Computed values

unsupported (001) nanosheet comprising 6 cationic layers of orthorhombic Pca21-HfO2, polar axis c, 1×2 cell, with 2 × (OH⁻ added on the positive face and H⁺ added on the negative face), doped with 1 Zr for Hf per 52 Å² cell, dopants in the middle layers / one-shot HSE06 on r2SCAN+rVV10 orbitals and geometries (remark: not checked against measurements; sensitive to the arrangement of H; the k-mesh can miss a band edge) / ionisation energy (polarization's positive face) 7.67 eV / ionisation energy (polarization's negative face) 6.58 eV / electron affinity (polarization's positive face) 2.41 eV / electron affinity (polarization's negative face) 1.32 eV / computed band gap (counting any surface states) 5.27 eV
a free-standing (111) film of 5 cation layers cut from polar orthorhombic (Pca21) HfO2, polar axis c, with 1 H2O taken up on each face and 1 × (H⁺ taken off on the positive face and H⁺ added on the negative face) per 45 Å² cell / one-shot HSE06 on r2SCAN+rVV10 orbitals and geometries (remark: not checked against measurements; sensitive to the arrangement of H; the k-mesh can miss a band edge) / ionisation energy (polarization's positive face) 7.29 eV / ionisation energy (polarization's negative face) 6.64 eV / electron affinity (polarization's positive face) 1.59 eV / electron affinity (polarization's negative face) 0.95 eV / computed band gap (counting any surface states) 5.69 eV